With r2SCAN+U, we obtain for the Ni3MnFeGaO8(11-23) surface in #160 a surface energy of 1.7 J m-2.
Calculations on the YCo(100) surface in #141 with r²SCAN yield a surface energy of 1.4 J m-2.
Calculations on the In13P11S3(11-20) surface in #143 with r2SCAN+rVV10 yield a surface energy of 0.7 J m-2.
Calculations on the (10-10) surface plane of germanium(IV) sulfide (GeS2) in #152 with r²SCAN yield a surface energy of 0.4 J m-2.